the gas-phase dissociative ionization e⁻ + AcOEt → CH3CHOC(O)CH3 + H⁺ + 2 e⁻, parent molecule: ethyl acetate
functional: CCSD(T)//ωB97X-D3(BJ)
thermochemical onset at 0 K: 17.75 eV

Si-I, interstitial calcium, charge +1, spin 1/2, about C3v symmetry, nucleus: Si with 4 Si at 2.35 to 2.36 Å, 8.07 Å from the atom with the most spin, mean of 6 alike
functional: r²SCAN on HSE06 geometries
remark: probably depends on the cell's size; the isotropic part lacks core polarization
isotropic part of the ²⁹Si hyperfine tensor: -13.6 MHz
anisotropic HF interaction constant b for ²⁹Si (defined by A∥ = a + 2b): -0.19 MHz

low-density amorphous InGaZnO₄ (5.24 g/cm³), Ga atom (neighbours O at 1.85, 1.88, 2.02 and 2.09 Å; H at 1.68 Å; nearest metal Zn at 3.13 Å; 1.68 Å from the defect) at an O vacancy holding one H (charge -1; as H on metal; the missing O was bonded to 1 In, 1 Ga and 1 Zn; nearest metals Zn at 1.5 Å, Ga at 1.9 Å, In at 2.2 Å, Zn at 2.7 Å and In at 3.1 Å)
functional: LAK ΔSCF on r²SCAN geometries
remark: not checked against measurements; a learned potential made the glass; metals trap two of the electrons, and in HSE06 such forms are almost never as stable as charge +1; without the cell's charged background, about 0.2 eV higher per unit of positive charge
Ga 2p core-level binding energy shift relative to the Ga average in the defect-free film: -0.08 eV

thermal ALD of NiAl on Al/Ni-terminated NiAl(110) from Ni(EtCp)2, then AlI3, then H2, doses: 10 Pa for 2 s then 100 Pa for 10 s then 100 Pa for 10 s, with 5 s purges
functional: a mean-field microkinetic model on rev-vdW-DF2 (worse than guessing on published processes)
remark: this model missed its lab check; growth from the precursor alone may be false; the model has no sink for the precursor's carbon, so any that stays limits growth; by-products leave only because the model's crowding weakens their binding; unlimited, CVD-like growth from an endless supply of gas, off the film's composition, with solid C favoured; not yet steady
net Al gain per ALD cycle at a substrate temperature of 200 °C: 0.048 atoms/nm²
net Ni gain per ALD cycle at a substrate temperature of 200 °C: 0.25 atoms/nm²

Mn5Si3-type Ti₅Si₃
functional: RPBE
a-axis length: 7.5177 angstrom
length of lattice vector c: 5.1745 angstrom
lab value: a = 7.465, c = 5.162 Å (Mn5Si3 type (D8_8), exact alloy composition not known)

gas-phase insertion Co(tmeda)Cl2 + SiH2 → Co(SiH2Cl)(tmeda)Cl, tmeda: tetramethylethylenediamine
functional: ωB97X-D3(BJ)
Hirshfeld atomic charge q(Co) in the product: 0.18 e
Hirshfeld atomic charge q(Si) in the product: 0.10 e

2nd TS of Ge-O scission in GeO₂ wet etching (etchant H₂SO₄, water solvent, cluster model Ge(OH)₃-OGe(OH)₃), 3 further explicit waters, etchant at 1 mol/L, its parts already together, associative path; at this point: H transfer
functional: B3LYP-D4/C-PCM
Ge–O distance to the leaving group: 1.893 angstrom
magnitude of the imaginary frequency ν‡: 476 cm^-1

interstitial O in amorphous Ga-Zn oxide (Ga:Zn = 2:1), at a site where it rests at charge 0 as a peroxide ion, with O bonded to Ga at 2.04 Å, Ga at 2.21 Å, and O bonded to Zn at 1.94 Å, Ga at 2.03 Å
functional: HISS
remark: a learned potential made the glass; not checked against measurements, and a related check on crystals missed; a single hole may be bound too weakly; one site in one model
(0/-) CTL below the CBM: 1.90 eV
(-/2-) CTL below the CBM: 2.42 eV
(0/-) CTL above the VBM: 2.37 eV
(-/2-) CTL above the VBM: 1.84 eV

a-InGaZnO (In:Ga:Zn = 10:1:1), O atom (bonded to 2 In and 1 Zn; 3.10 Å from the defect) at interstitial H (charge -1; as a hydroxyl; nearest metals Zn at 2.5 Å, In at 2.6 Å, In at 2.6 Å, In at 3.0 Å and In at 3.3 Å)
functional: DFT-r2SCAN
remark: such values missed their lab check; a learned potential made the glass; it may ionize in a larger cell; metals trap two of the electrons, and in HSE06 such forms are almost never as stable as charge +1
¹⁷O QCC (C_Q): 4.90 MHz
η_Q: 0.45

the reactant complex of the gas-phase abstraction Ir(MeCp)(chd) + NH2 → Ir(cyclo[C(CH2)CHCHCHCH])(chd) + NH3, doublet; chd: 1,3-cyclohexadiene
functional: ωB97X-D3(BJ)
r_C–H (bond cleaved in the reaction): 1.10 angstrom
Mayer bond order of the C–H bond broken in the reaction: 0.96
N–H distance (bond formed in the reaction): 2.61 angstrom
MBO of the N–H bond that forms in the reaction: 0.00

pair of neutral Na and Zr atoms in vacuum, lowest electronic state found, head-on collision, by centre-of-mass energy
functional: scalar-relativistic MP2
remark: not checked against measurements; less sure, as one determinant describes the pair poorly
minimum approach distance at an energy of 1 eV: 2.303 angstrom
minimum approach distance at an energy of 3 eV: 1.936 angstrom

AlHCl adsorbed on Al/Sc-terminated Al3Sc(111)
functional: rev-vdW-DF2
net QTAIM charge on the adsorbate: -0.38 e
Δφ on adsorption at 1.16 nm² per adsorbate: 0.45 eV
highest harmonic wavenumber of the adsorbate: 1463 cm^-1

gaseous MoCl5(SMe), name: pentachloro(methanethiolato)molybdenum
functional: ωB97M-V without VV10//ωB97X-D3(BJ)
remark: not checked against measurements; spin-contaminated
electronic contribution to the mean static polarizability: 24.1 Å3

Sb in place of one Ni atom 0.7 Å below the Si-terminated NiSi2(111) surface, Sb relaxes off the site
functional: BEEF-vdW on rescaled rev-vdW-DF2 geometries
remark: the same calculation in rev-vdW-DF2 missed its lab check on pure metals
formation energy of substitutional Sb on the Ni site relative to SbH₃(g) − 3/2 H₂(g) and ferromagnetic Ni(s): -0.20 eV

single Pt adatom on free-standing pristine monolayer h-BN under 4% biaxial tensile strain
functional: HSE06+rVV10 on r²SCAN+rVV10 geometries
remark: the same calculation in r2SCAN+rVV10 missed its lab check
E_ads at the most favorable site, referenced to the isolated atom, positive for binding: 1.84 eV
transition-state energy relative to the isolated atom, for passage through the sheet: 3.02 eV

gaseous InMe(NEtMe), name: (ethylmethylamido)(methyl)indium
functional: PBE0-D3(BJ)//ωB97X-D3(BJ)
remark: not checked against measurements
vertical ionization energy: 7.05 eV
ionization energy (adiabatic): 5.88 eV
vertical electron affinity EA_v: 1.00 eV
AEA: 1.51 eV
anion vertical electron detachment energy (VEDE): 1.77 eV